GaVO4 (Fd-3m), temperature: 1200 | PET-MAD corrected by r2SCAN, by classical dynamics | average linear CTE (300–1200 K, MD with a DFT-corrected MLIP): 8.8 ×10⁻⁶ K⁻¹
orthorhombic dirubidium peroxide (Rb2O2) (Immm) | an optimally tuned hybrid (PBE-based) | optimally tuned αSR: 35.9 % | spread of the WF selected for tuning: 1.86 Å²
cubic MnFe (Pm-3m) | DFT (r2SCAN) | atomic volume: 12.7 A^3/atom
cubic ZrCo5 (F-43m) | DFT (r2SCAN) | calculated electronic band gap: 0.00 eV